Calculations on a Cu3Au-type CdPt3(111) slab (9.2 Å slab) with PBEsol yield a density of states within about 0.2 eV of the Fermi level of 1.028 states/eV per atom.

With r²SCAN+D3(BJ), we obtain for a sheet of alpha-AgF2 (Pbca) (2 layers) (remark: doubtful) a density of states within about 0.2 eV of the Fermi level of 0.591 states/eV per atom.

With PBEsol, we obtain for Cu5PtCo (Cm, monoclinic) a density of states within about 0.2 eV of the Fermi level of 0.716 states/eV per atom, a spin polarisation near the Fermi level of -53.28 % and a largest spin moment on one atom of 1.581 μB.

Calculations on a cupric oxide(101) slab (P4_2/mmc, tetragonal) (7.5 Å slab) with LDA yield a density of states within about 0.2 eV of the Fermi level of 0.682 states/eV per atom.

Calculations on a Ti3GaBe2(10-10) slab (P-3m1, trigonal) (11.0 Å slab) with r2SCAN yield a density of states within about 0.2 eV of the Fermi level of 0.972 states/eV per atom.

With WC, we obtain for the (110) surface of BaCa (Pm-3m) (13.1 Å film) a density of states within about 0.2 eV of the Fermi level of 1.307 states/eV per atom.

With LDA, we obtain for the (0001) surface of hcp La (P63/mmc) (6.0 Å film) a density of states within about 0.2 eV of the Fermi level of 1.561 states/eV per atom.

Calculations on PtRh (R-3m, rhombohedral) with PBEsol yield a density of states within about 0.2 eV of the Fermi level of 1.682 states/eV per atom and a mean Fermi velocity of 4.354 10⁵ m/s.

With PBE, we obtain for a (010)-cut slab of cobalt monoboride (about 11 Å thick, with carbon in place of the outermost boron) a density of states within about 0.2 eV of the Fermi level of 0.635 states/eV per atom, a spin polarisation near the Fermi level of -7.56 % and a largest spin moment on one atom of 0.277 μB.

With RPBE+D3, we obtain for Be2CaGe2 (P4/nmm, tetragonal) a density of states within about 0.2 eV of the Fermi level of 0.160 states/eV per atom.

Calculations on the (0001) surface of hcp Ag (P63/mmc) (12.1 Å film) with PBE+SOC yield a density of states within about 0.2 eV of the Fermi level of 0.292 states/eV per atom.

With PBE, we obtain for a Sn4Cu3Co(10-10) slab (P-3m1, trigonal) (3.5 Å slab) a density of states within about 0.2 eV of the Fermi level of 0.572 states/eV per atom.

Calculations on NiCo4Rh2 (Imm2, orthorhombic) with PBE yield a density of states within about 0.2 eV of the Fermi level of 1.325 states/eV per atom, a spin polarisation near the Fermi level of -32.68 % and a largest spin moment on one atom of 1.832 μB.

Calculations on a tantalum phosphide(11-20) slab (P-6m2, hexagonal) (6.6 Å slab) with RPBE yield a density of states within about 0.2 eV of the Fermi level of 0.532 states/eV per atom.

Calculations on a (001) film of K (about 8 Å thick) with PBE yield a density of states within about 0.2 eV of the Fermi level of 0.910 states/eV per atom.

Calculations on a Ti2CSi(100) slab (Pmn2_1, orthorhombic) (8.9 Å slab) with PBE yield a density of states within about 0.2 eV of the Fermi level of 0.442 states/eV per atom.